DFT results

Crystal  Space group  System  Functional  Remark  Result
YMgLa2  Fm-3m, #225  -  BLYP  -  density of states within about 0.2 eV of the Fermi energy 1.482 states/eV per atom; mean magnitude of the group velocity on the Fermi surface 2.735 10⁵ m/s; elastic stiffness coefficient c11 31.61 GPa; elastic stiffness coefficient c12 31.84 GPa; elastic stiffness coefficient c44 28.34 GPa
Ru5Ge  P2/m, #10  -1% axial strain in the [010] direction  HISS  -  density of states within about 0.2 eV of the Fermi energy 0.673 states/eV per atom; strain energy per atom 1.291 meV per atom; uniaxial stress σ (positive in tension) -2.815 GPa
Ni2CuAl  Fm-3m, #225  -  PBEsol  -  minimum optical phonon frequency ω_min at the Γ point (imaginary modes negative) 193.7 1/cm
Be3CdZn2S6  P3m1, #156  -  evGW0@PBEsol  -  theoretical band gap Eg 3.18 eV
Al3PAs2  I-4m2, #119  at 2 GPa  r2SCAN  doubtful: two programs disagree under PBEsol  c-axis component of the lattice thermal conductivity tensor at room temperature 49.60 W/(m K)
Ba2MgCu  R3m, #160  -  r2SCAN  -  average volume per atom 42.3 Å^3/atom
Hf2CN  Pnnm, #58  -  r2SCAN  -  electrical resistivity at 300 K 33.9 μΩ cm
lanthanum yttrium sulfide  Cmcm, #63  -  PBEsol  -  average volume per atom 23.6 Å^3/atom
V5Cu  Cmmm, #65  -  r²SCAN+D3(BJ)-ATM  -  density of states within about 0.2 eV of the Fermi energy 0.985 states/eV per atom
TaVN2  P321, #150  -  r2SCAN  -  ΔHf -1.26 eV/atom
Ba2IrZnO6  Fm-3m, #225  at 12 GPa  AM05+U  not the ground state  magnetic moment per atom 0.19 μB/atom
ThSe2Cl2  C2/m, #12  -  rVV10  -  ΔHf -1.73 eV/atom